Calculated properties

Task: estimate the hybrid DFT (HSE06) result for Si-site Ag (Ag_{Si}) in zinc blende Si0.5Ge0.5 in F-43m, No. 216 (an ordered alloy, charge -1, spin 1, about C3v symmetry, nucleus: Si with 4 Ge at 2.39 to 2.41 Å, 3.9 Å from the atom with the most spin, mean of 6 alike) (remark: the ground state is unsure; the isotropic part lacks core polarization).
Answer: ²⁹Si a_iso -5.83 MHz and anisotropic part b of the silicon-29 hyperfine interaction (where A∥ = a + 2b) -2.01 MHz

Task: estimate the ωB97M-V//r2SCAN+rVV10 result for the ligand transfer F* + HCOOH → HCOO* + HF, which hands HCOO to a top Si atom (originally bonded to 3 O and 1 F) on α-cristobalite SiO2(101) at a surface fluorine density of 4.9 nm⁻² (surface area of 1.63 nm² per cell) (remark: r2SCAN+rVV10 missed its lab check on barriers).
Answer: reaction barrier with respect to the adsorbed reactant 0.90 eV, transition-state energy relative to the separated reactants 0.46 eV, ETS − E_products(ads) 0.40 eV and overall barrier height with desorption, max(Ej − Ei) for state j after state i 0.95 eV

Task: estimate the r2SCAN on HSE06 geometries result for a Ca–Mg defect pair (Ca_{Al}–Mg_{Al}) in wurtzite aluminum nitride in P6_3mc, No. 186 (charge 0, spin 1, about Cs symmetry, nucleus: Al with 4 N at 1.87 to 1.88 Å, 4.86 Å from the atom with the most spin, mean of 2 alike) (remark: the ground state is unsure; the isotropic part lacks core polarization).
Answer: isotropic component of the aluminum-27 hyperfine interaction -13.4 MHz and ²⁷Al dipolar hyperfine coupling b (A∥ = a_iso + 2b) 0.34 MHz

Q: What does PBEsol ΔSCF on r2SCAN geometries give for a S–vacancy defect pair (S_{As}–V_{In}) in CuAu-I ordered In0.5Ga0.5As (In and Ga in alternate (001) planes (the real alloy is mostly random), charge -2, atom: In with 1 S at 2.58 Å and 3 As at 2.63 to 2.64 Å, 2.6 Å from the defect) (remark: such values missed their lab check, which had only other elements; one k-point can split like atoms by about 0.3 eV)?
A: The ΔBE(In 3d) vs. defect-free bulk is -0.10 eV.

Q: What does PBEsol ΔSCF on r2SCAN+rVV10 geometries give for an N atom (bonded to 2 C and W, and to Al of the surface) of intact adsorbed W(NtBu)2(NMe2)2 on amorphous Al2O3 with 7.2 OH per nm² (coverage 0.45 per nm²) (remark: its lab check passed, but had no case like this; one small patch, and a learned potential made the glass; the surface is metastable, as it has a lower form; at best metastable, as a reacted form is lower)?
A: The N 1s BE (vs. E_vac of the adsorbate-free surface, one-point calibration to experiment) is 403.70 eV.

Task: estimate the DD-PBE0 on HSE06 geometries result for Zr-site Ti (Ti_{Zr}) in baddeleyite (zirconium dioxide) (charge -1, spin 1/2, about C1 symmetry, nucleus: Zr with 7 O at 2.08 to 2.27 Å, 3.45 Å from the atom with the most spin).
Answer: Voronoi spin population of the atom 0.003 electrons

Task: estimate the r2SCAN ΔSCF on r2SCAN+rVV10 geometries result for a C atom (in C9H21O3Ti; bonded to 3 H and C; one of 6 alike) of the adsorbed product of the step Ti(OiPr)4 → Ti(OiPr)3* + OiPr* on clean (-111) face of HfO2 in the monoclinic phase (surface coverage 0.76 nm⁻²) (remark: not checked against measurements; the product may have lower forms).
Answer: core-level C 1s binding-energy shift (relative to C bonded to 3 H and C in gaseous Ti(OiPr)4) 0.01 eV, initial-state part of the C 1s shift (relative to C bonded to 3 H and C in gaseous Ti(OiPr)4) 0.97 eV and final-state (screening) part of the C 1s shift (relative to C bonded to 3 H and C in gaseous Ti(OiPr)4) -0.96 eV

Q: What does r2SCAN+rVV10 give for zinc blende ZnO with Li on 4.17% of the cation sites and Al on 4.17% of the cation sites (stress-free, one quasi-random Zn44Li2Al2O48 cell)?
A: The average volume per cation is 23.12 Å³.